Computed values

TPSS run on D023 ZrAl3 [I4/mmm], +4.5% biaxial strain in the (001) plane, other dimensions held finished: average DOS within approximately ±0.2 eV of the Fermi level = 0.317 states/eV per atom
DFT (PBE) run on Ba2SnRuO6 [P4/mmm] finished: average DOS within approximately ±0.2 eV of the Fermi level = 0.309 states/eV per atom, near-E_F spin polarization = -64.79 %, maximum site-projected spin moment = 1.514 Bohr magnetons